According to DFT (r2SCAN), B2 W0.5Mo0.5 (relaxed from the CsCl structure type) has a near-Fermi-level density of states (DOS, window half-width ≈ 0.2 eV) of 0.485 states/eV per atom.